Simulation summary

crystal; space group; functional; computed Eg [eV]
C14H18O3; P1; HSE; 5.38